First-principles data

Within r2SCAN, Nb and Sc on each other's sites in monoclinic wolframite scandium orthoniobate (charge: 0) is found to have a ΔE for site exchange of a nearby atom pair of 0.87 eV.
Within r2SCAN, Fe and Mn on each other's sites in Cu2Sb-type MnFeAs (charge: 0) is found to have a ΔE for site exchange of a nearby atom pair of 0.47 eV.
Ti and Zr on each other's sites in Zr$_5$Ti$_7$O$_{24}$ (Pc, monoclinic) (charge: 0) was studied in r2SCAN, where its ΔE for site exchange of a nearby atom pair equals -0.11 eV.
Within r2SCAN+rVV10, Mg and Zn on each other's sites in Mg3ZnSe4 (P-43m) (charge: 0) is found to have a ΔE for site exchange of a nearby atom pair of -0.05 eV.
Within r2SCAN, Fe and Mn on each other's sites in MnFe$_4$B$_2$P (I4/mcm, tetragonal) (charge: 0) is found to have a ΔE for site exchange of a nearby atom pair of -0.15 eV.
Within r2SCAN, Ca and Ir on each other's sites in Ca3IrO6 (R-3) (charge: 0) is found to have a ΔE for site exchange of a nearby atom pair of 4.89 eV.
Within r2SCAN, Ba and Mg on each other's sites in Ba$_2$MgB$_6$O$_{12}$ (R$\bar{3}$, rhombohedral) (charge: 0) is found to have a ΔE for site exchange of a nearby atom pair of 3.45 eV.
Within r2SCAN, Sc and Sr on each other's sites in Sr$_3$Sc(BO$_3$)$_3$ (R$\bar{3}$, rhombohedral) (charge: 0) is found to have a ΔE for site exchange of a nearby atom pair of 1.66 eV.